Calculations on GdNi2O4 in No. 15 with r2SCAN+U yield an energy above hull of 118 meV/atom and a density of 7.22 g/cm³.
Calculations on Y2Pt8P in No. 38 with r2SCAN yield a mean interband ε2 from 800 to 2500 nm of 46.
With r2SCAN, we obtain for Cs2AlTe3O12 in No. 166 an electrons per atom (filled shells, Cs 5p) of 6.0, a band centre from the Fermi level (filled shells, Cs 5p) of -5.54 eV, an electrons per atom (filled shells, Al 3p) of 0.7, a band centre from the Fermi level (filled shells, Al 3p) of -4.38 eV, an electrons per atom (filled shells, Te 5s) of 0.7 and a band centre from the Fermi level (filled shells, Te 5s) of -9.94 eV.
With r2SCAN+U, we obtain for RbZn2NpCl8 in No. 148 a band centre from the valence band top (filled shells, Np 5f) of -0.26 eV, an electrons per atom (filled shells, Cl 3p) of 5.6 and a band centre from the valence band top (filled shells, Cl 3p) of -2.76 eV.